When the etch step (*Ge)(*Si)(*SiCl)SiCl + HCl(g) → (*Ge)(*Si)SiCl2 + *SiHCl (HCl breaking the Si-Si dimer bond; Ge in place of one of the site's Si neighbours) on Cl-terminated Si(100)-(2×1), one Cl per dimer atom (1.18 nm^2 surface supercell) is calculated with r2SCAN+rVV10, the Si-Cl distance at the transition state (a bond that the reaction forms) is 3.11 Å, the Si-H distance at the transition state (a bond that the reaction forms) is 1.75 Å, the Cl-H distance at the transition state (a bond that the reaction breaks) is 1.81 Å, the Si-Si distance at the transition state (a bond that the reaction breaks) is 2.93 Å and the lower bound on the transition state's imaginary frequency is 695 cm-1.